amorphous Ga-Zn-O with Ga:Zn = 5:1, O atom (neighbours Ga at 1.87 Å (which has 4 O), Ga at 1.88 Å (5 O), Ga at 1.89 Å (4 O); 2.45 Å from the defect) at an O vacancy (charge 0; the missing O was bonded to 2 Ga and 1 Zn; nearest metals Ga at 1.3 Å, Zn at 1.8 Å, Ga at 2.4 Å, Ga at 2.9 Å and Zn at 3.5 Å) by LAK on r2SCAN geometries (remark: such values missed their lab check; a learned potential made the glass) -> quadrupole coupling C_Q of ¹⁷O 4.83 MHz, field-gradient asymmetry η 0.54
In-Ga-Zn oxide (amorphous, 5:1:3 metal atomic ratio), In atom (bonded to 5 O and 1 H; to 6 O without the defect; 1.96 Å from the defect) at an O vacancy holding one H (charge -1; as H on metal; the missing O was bonded to 1 In, 1 Ga and 1 Zn; nearest metals Zn at 1.5 Å, In at 2.1 Å, Ga at 2.5 Å, Zn at 3.3 Å and Zn at 3.4 Å) by r2SCAN (remark: such values missed their lab check, which had only other elements; a learned potential made the glass; it may ionize in a larger cell; metals trap two of the electrons, and in HSE06 such forms are almost never as stable as charge +1) -> quadrupole coupling C_Q of ¹¹⁵In -116 MHz, field-gradient asymmetry η 0.43
In-Ga-Zn oxide (amorphous, 1:3:2 metal atomic ratio), Zn atom (bonded to 4 O; 3.84 Å from the defect) at interstitial H (charge +1; as a hydroxyl; nearest metals Ga at 2.4 Å, Zn at 2.6 Å, In at 3.0 Å, Ga at 3.1 Å and Zn at 3.3 Å) by HSE06 on r2SCAN geometries (remark: such values missed their lab check; a learned potential made the glass) -> quadrupole coupling C_Q of ⁶⁷Zn 19.8 MHz
MgZnSe2 (P-4m2), Ta on Zn's site, an ordered alloy, with the pure elements as reservoirs by r2SCAN+rVV10 with HSE06 band edges (remark: not checked against measurements) -> formation energy with Fermi level in mid gap 2.27 eV, most stable charge with Fermi level in mid gap 1 e
ZrB2 (P6/mmm), Sb migration by the vacancy mechanism, on Zr's site, paired with a vacancy of Zr by PBEsol on r2SCAN geometries (remark: the same calculation in r2SCAN missed its lab check; may not be converged with the cell's size; an upper bound) -> activation energy of diffusion at a fixed vacancy concentration 4.44 eV
V_Ga near the interface of pseudomorphic Al0.25Ga0.75N on GaN(0001), 4.2 Å into the Al0.25Ga0.75N from interface 1, the Ga face, (0001), of GaN against Al0.25Ga0.75N, at a site bonded to 4 N by r2SCAN (remark: one site in one model; one charge is only metastable; the defect moves or rebonds away from this site; a broken-symmetry spin state; the same calculation in HSE06 missed its lab check) -> transition level above valence band of GaN (+2/+1) -0.31 eV
Si(100)-2×1 fully covered by Br-Si-Si-Br dimers, one impact of a neutral 50 eV Ar atom, incident along the normal, on a line that passes 0.93 Å from Br 2.1 Å above the top and 0.70 Å from Si at the top, slab at 0 K, depths below the host's highest atom, negative above it by r2SCAN molecular dynamics (remark: one trajectory, not a mean) -> kinetic energy of the slab (at 24.2 fs) 13.17 eV, kinetic energy of the slab (at 30.1 fs) 18.95 eV, kinetic energy of the slab (at 47.4 fs) 19.01 eV, kinetic energy of the slab (at 105.5 fs) 24.54 eV, kinetic energy of the slab (at 183.4 fs) 16.54 eV, kinetic energy of the slab (at 255.1 fs) 12.26 eV
A-type La2O3, pair made of La-site Si and an interstitial H atom, charge 0, Cs symmetry, local vibrational mode: the 6th highest of 7 by r2SCAN (remark: its lab check passed, but had no case like this) -> harmonic wavenumber 792 cm-1, harmonic wavenumber (³⁰Si in place of ²⁸Si at the defect's Si) 788 cm-1, harmonic wavenumber (¹⁸O in place of ¹⁶O at an O 1.68 Å from the defect's Si) 779 cm-1